First-principles data

* reaction RuCp2* → Ru(cyclo[CCHCHCHCH])(Cp)* + H* on Ru(0001) precovered with 10.1 H per nm², slab cell with a surface area of 1.59 nm²: rev-vdW-DF2 (remark: the search may have missed a lower arrangement of the layer) breaking C-H bond distance at the TS 1.52 Å, imaginary frequency of the transition state (magnitude, rigid slab) 794 1/cm, total net Bader charge of the adsorbed species in the TS geometry -0.08 e, ΔZPE‡ (forward) -0.17 eV
* (CH$_3$)$_3$CNH$_2$* → CH$_3$C(CH$_2$)(CH$_3$)NH$_2$* + H* on Rh(111) precovered with 7.9 NH/nm², slab cell with a surface area of 1.01 nm²: rev-vdW-DF2 (remark: the layer rearranges into a higher form than its reference, and a lower one may exist) breaking C-H bond distance at the TS 1.53 Å, imaginary frequency of the transition state (magnitude, rigid slab) 903 1/cm, total net Bader charge of the adsorbed species in the TS geometry -0.01 e, ΔZPE‡ (forward) -0.16 eV